| Formula | Case | Theory | VBM depth below vacuum [eV] |
|---|---|---|---|
| HfTeSe4 | S_Se (next to 2 Hf and 1 Te) in a sheet, substituted fraction x = 1/24 | PBEsol | 5.62 |